BaGeSi₂Zn (space group #119) by PET-MAD-S 1.6 (machine-learned potential) -> C44 31.61 GPa, ν_H 0.309, longitudinal acoustic velocity (polycrystalline average) 4.344 km/s, polycrystalline transverse sound velocity 2.285 km/s, elastic Debye temperature θ_D 275.6 K
Co₂PdPt (space group #99) by PET-OMat-S (machine-learned potential) -> C44 102.0 GPa, ν_H 0.311, longitudinal acoustic velocity (polycrystalline average) 4.772 km/s, polycrystalline transverse sound velocity 2.501 km/s, elastic Debye temperature θ_D 351.7 K
Ca₃N₂OZn (space group #123) by PET-OMAD-S (machine-learned potential) -> C44 42.10 GPa, ν_H 0.247, longitudinal acoustic velocity (polycrystalline average) 6.706 km/s, polycrystalline transverse sound velocity 3.886 km/s, elastic Debye temperature θ_D 521.1 K
Hg2SnGeAs4 (space group I-4) by PET-MAD-S 1.6 (machine-learned potential) -> C44 35.21 GPa, frequency of the highest optical mode at Γ in the computed cell 245.8 cm⁻¹, ν_H 0.311, longitudinal acoustic velocity (polycrystalline average) 3.688 km/s, polycrystalline transverse sound velocity 1.933 km/s, elastic Debye temperature θ_D 214.8 K
BaF₆Nb₂ (space group #162) by PBEsol -> C44 42.68 GPa, frequency of the highest optical mode at Γ in the computed cell 508.8 cm⁻¹, ν_H 0.311, longitudinal acoustic velocity (polycrystalline average) 5.226 km/s, polycrystalline transverse sound velocity 2.737 km/s, elastic Debye temperature θ_D 371.0 K
AlInSc (space group #216) by PBEsol -> C44 39.51 GPa, isotropically averaged Drude plasma energy 3.939 eV, directionally averaged resistivity–mean free path product 14.18 10⁻¹⁶ Ω m², ν_H 0.262, longitudinal acoustic velocity (polycrystalline average) 4.973 km/s, polycrystalline transverse sound velocity 2.823 km/s
CuF₂K (space group #166) by SevenNet-l3i5 (machine-learned potential) -> C44 2.67 GPa, ν_H 0.419, longitudinal acoustic velocity (polycrystalline average) 3.152 km/s, polycrystalline transverse sound velocity 1.176 km/s, elastic Debye temperature θ_D 143.2 K
As₂Ga₃InN₂ (space group #156) by PET-MAD-S 1.6 (machine-learned potential) -> C44 30.36 GPa, ν_H 0.336, empirically predicted hardness H_V 5.012 GPa, longitudinal acoustic velocity (polycrystalline average) 4.771 km/s, polycrystalline transverse sound velocity 2.370 km/s, elastic Debye temperature θ_D 304.3 K
CoIrW₂ (space group #123) by PET-OMat-S (machine-learned potential) -> C44 183.6 GPa, ν_H 0.298, longitudinal acoustic velocity (polycrystalline average) 5.163 km/s, polycrystalline transverse sound velocity 2.769 km/s, elastic Debye temperature θ_D 380.2 K
AlGaN₄Sc₂ (space group #123) by PET-OMAD-S+D3(BJ) (machine-learned potential) -> C44 164.7 GPa, ν_H 0.199, longitudinal acoustic velocity (polycrystalline average) 9.376 km/s, polycrystalline transverse sound velocity 5.749 km/s, elastic Debye temperature θ_D 878.5 K
La2PtAu (space group R3m) by PET-MAD-S 1.6 (machine-learned potential) -> C44 21.62 GPa, ν_H 0.381, longitudinal acoustic velocity (polycrystalline average) 2.865 km/s, polycrystalline transverse sound velocity 1.256 km/s, elastic Debye temperature θ_D 137.9 K
Ta₃VW₂ (space group #123) by PET-OMat-S (machine-learned potential) -> C44 40.73 GPa, ν_H 0.392, longitudinal acoustic velocity (polycrystalline average) 4.186 km/s, polycrystalline transverse sound velocity 1.768 km/s, elastic Debye temperature θ_D 232.7 K
Mn6AlGaN2 (space group Fm-3m) by PBEsol -> C44 133.3 GPa, largest on-site spin moment 0.899 μB, ν_H 0.251, longitudinal acoustic velocity (polycrystalline average) 8.001 km/s, polycrystalline transverse sound velocity 4.611 km/s, elastic Debye temperature θ_D 700.3 K
Al₃AuHf₃Si₂ (space group #189) by MACE-MPA-0 (machine-learned potential) -> C44 96.84 GPa, ν_H 0.337, longitudinal acoustic velocity (polycrystalline average) 4.995 km/s, polycrystalline transverse sound velocity 2.474 km/s, elastic Debye temperature θ_D 321.2 K
dihafnium nitride (Hf₂N) (space group #166) by r2SCAN -> C44 5.07 GPa
B₂F₂PbS₃ (space group #157) by rVV10 -> C44 11.44 GPa, frequency of the highest optical mode at Γ in the computed cell 947.5 cm⁻¹, ν_H 0.245
Ge₂SiTi₃Zr₃ (space group #189) by PET-OMat-S (machine-learned potential) -> C44 90.82 GPa, ν_H 0.269, longitudinal acoustic velocity (polycrystalline average) 5.996 km/s, polycrystalline transverse sound velocity 3.369 km/s, elastic Debye temperature θ_D 425.4 K
In2Ga3Sb3As2 (space group R3m) by MACE-MPA-0 (machine-learned potential) -> C44 19.56 GPa, ν_H 0.298, empirically predicted hardness H_V 3.336 GPa, longitudinal acoustic velocity (polycrystalline average) 3.805 km/s, polycrystalline transverse sound velocity 2.042 km/s, elastic Debye temperature θ_D 218.7 K
CGe₃PbSi₃ (space group #160) by MACE-MPA-0 (machine-learned potential) -> C44 24.48 GPa, ν_H 0.310, longitudinal acoustic velocity (polycrystalline average) 4.643 km/s, polycrystalline transverse sound velocity 2.438 km/s, elastic Debye temperature θ_D 294.1 K
AsLu₂Te (space group #160) by SevenNet-0 (machine-learned potential) -> C44 31.15 GPa, ν_H 0.304, longitudinal acoustic velocity (polycrystalline average) 3.521 km/s, polycrystalline transverse sound velocity 1.870 km/s, elastic Debye temperature θ_D 210.9 K
Ni₂RuY₃ (space group #123) by SevenNet-0 (machine-learned potential) -> C44 18.21 GPa, ν_H 0.392, longitudinal acoustic velocity (polycrystalline average) 4.390 km/s, polycrystalline transverse sound velocity 1.849 km/s, elastic Debye temperature θ_D 230.6 K
TaNbC2 (space group P-6) by PET-MAD-S 1.6 (machine-learned potential) -> C44 143.9 GPa, ν_H 0.276, longitudinal acoustic velocity (polycrystalline average) 6.631 km/s, polycrystalline transverse sound velocity 3.687 km/s, elastic Debye temperature θ_D 530.1 K
CuPd₂Pt₃ (space group #164) by EAM (force field) -> C44 52.93 GPa, ν_H 0.382, longitudinal acoustic velocity (polycrystalline average) 4.384 km/s, polycrystalline transverse sound velocity 1.917 km/s, elastic Debye temperature θ_D 266.5 K
ordered ZnSe₀.₆₂₅Te₀.₃₇₅ (space group #156) by Stillinger-Weber (force field) -> C44 24.26 GPa, ν_H 0.318, longitudinal acoustic velocity (polycrystalline average) 4.663 km/s, polycrystalline transverse sound velocity 2.408 km/s, elastic Debye temperature θ_D 274.8 K
Hg₂Mg₂S₃Se (space group #156) by PET-OMat-S (machine-learned potential) -> C44 15.29 GPa, ν_H 0.345, longitudinal acoustic velocity (polycrystalline average) 3.769 km/s, polycrystalline transverse sound velocity 1.835 km/s, elastic Debye temperature θ_D 207.5 K
Ag₂GeLi (space group #225) by LDA -> C44 59.25 GPa, ν_H 0.359
AgCuZn₂ (space group #225) by HISS -> C44 70.99 GPa, ν_H 0.359
Fr4ZnP2 (space group R-3m) by PET-MAD-S 1.6 (machine-learned potential) -> C44 8.76 GPa, ν_H 0.311, longitudinal acoustic velocity (polycrystalline average) 2.184 km/s, polycrystalline transverse sound velocity 1.143 km/s, elastic Debye temperature θ_D 107.9 K
F₂SeSr₂ (space group #139) by PET-MAD-S 1.6+D3(BJ) (machine-learned potential) -> C44 21.80 GPa, ν_H 0.257, longitudinal acoustic velocity (polycrystalline average) 4.512 km/s, polycrystalline transverse sound velocity 2.579 km/s, elastic Debye temperature θ_D 312.0 K
CdRhRuSn (space group #216) by SOGGA11 -> C44 73.46 GPa, ν_H 0.311, longitudinal acoustic velocity (polycrystalline average) 4.725 km/s, polycrystalline transverse sound velocity 2.472 km/s, elastic Debye temperature θ_D 320.9 K
C₂MoV₃ (space group #164) by PET-OMat-S (machine-learned potential) -> C44 68.99 GPa, frequency of the highest optical mode at Γ in the computed cell 753.2 cm⁻¹, ΔH_mix relative to CV₂ (P3̄m1) and CMo₂ (P3̄m1) -7.240 meV atom⁻¹, ν_H 0.306, longitudinal acoustic velocity (polycrystalline average) 7.206 km/s, polycrystalline transverse sound velocity 3.811 km/s
Cd3HgSeTe3 (space group R3m) by PET-OMAD-S (machine-learned potential) -> C44 11.58 GPa, ν_H 0.353, longitudinal acoustic velocity (polycrystalline average) 3.087 km/s, polycrystalline transverse sound velocity 1.471 km/s, elastic Debye temperature θ_D 153.9 K